DFT results

transition-state theory on r²SCAN+rVV10 run on amorphous SiO2 with 4.1 OH/nm², reaction O-H* + Mo(NtBu)2(NMe2)2 → O-Mo(NtBu)2(NMe2)* + HNMe2 (Mo(NtBu)2(NMe2)2 = bis(tert-butylimido)bis(dimethylamido)molybdenum) at a full inhibitor layer of trimethoxy(propyl)silane (bound by Si(nPr)(OMe)3 + H* → SiC5H13O2* + CH4O; 2.8 per nm²), less one molecule per cell,, 1.45 nm² surface unit cell, gas-phase pressure of 10 Pa (remark: not checked against measurements; one patch of a glass that a learned potential made; the slab has a lower form; with estimated vibrations) finished: Arrhenius activation energy of the reaction from the adsorbed state (250 °C) = 0.79 eV, log10 of the prefactor of the reaction from the adsorbed state in s⁻¹ (250 °C) = 9.9, log10 of the rate constant of the reaction from the adsorbed state in s⁻¹ (250 °C) = 2.4, log10 of the reverse rate constant in s⁻¹ (250 °C) = 7.1, Arrhenius activation energy of desorption of the gaseous product (250 °C) = 1.00 eV, log10 of the prefactor of desorption of the gaseous product in s⁻¹ (250 °C) = 19.6